First-principles data

Crystal  Case  Method  Remark  Result
conversion of adsorbed Ru(acac)2(CO)2 into adsorbed Ru(CH3C(O)CHC(CH2)O)(acac)(CO)2 plus adsorbed H on Ru(0001) covered beforehand with 7.5 O per nm²  1.59 nm² cell, acac: acetylacetonate  harmonic transition-state theory on optB88-vdW//rev-vdW-DF2  the same calculation in rev-vdW-DF2 missed its lab check on clean surfaces' barriers; may be too fast, as any rise to the separated fragments isn't counted  log₁₀ of the forward rate constant kf (s⁻¹) at 200 °C 11.7; log₁₀ of the forward rate constant kf (s⁻¹) at 300 °C 11.9; log₁₀ of the forward rate constant kf (s⁻¹) at 400 °C 12.1
surface reaction IrF6(ads) + Si(ads) → IrF5(ads) + SiF(ads) on Ir(100)  -  harmonic transition-state theory on RPBE//rev-vdW-DF2  the path may rise further; only an estimate, as no saddle converged  log10 of the forward rate constant in s⁻¹ at 200 °C, per site at unit coverages 10.4; log10 of the forward rate constant in s⁻¹ at 300 °C, per site at unit coverages 10.7; log10 of the forward rate constant in s⁻¹ at 400 °C, per site at unit coverages 10.9; 300 °C reverse rate constant per site at unit coverages, log10(k/s⁻¹) -16.5
formation of atomic boron and hexafluoroacetylacetonate from BOC(CF3)(CHC(CF3)(O)) on Rh(100) (all species adsorbed)  hfac: hexafluoroacetylacetonate  harmonic transition-state theory on rev-vdW-DF2  this method missed its lab check on barriers  log₁₀ of the forward rate constant kf (s⁻¹) at 200 °C 2.1; log₁₀ of the forward rate constant kf (s⁻¹) at 300 °C 4.1; log₁₀ of the forward rate constant kf (s⁻¹) at 400 °C 5.4; 300 °C reverse rate constant per site at unit coverages, log10(k/s⁻¹) 5.0